Computed values

compound, symmetry, system, theory, remark, calculated energy gap [eV]
MnFe2PtNi2, P4mm, "(110) surface, 3.7 Å film", HISS, not the ground state, 0.0